Calculated properties

- WIr3O8 in R-3: DFT (r2SCAN) volume 9.9 Å³ per atom
- MgCdZnSe3 in Imm2: PBEsol+D3(BJ) volume 24.7 Å³ per atom
- Ir2Cu2Pt in C2/m: DFT (r2SCAN) density 17.33 g/cm³, mean distance to the nearest neighbour 2.636 Å, lattice constant a 4.684 Å, lattice constant b 2.705 Å, lattice constant c 10.80 Å, β of the conventional cell 98.29 °
- Cu2CdSiS2Te2 in Fmm2, at a pressure of 2 GPa: hybrid DFT (HSE06) computed band gap 1.24 eV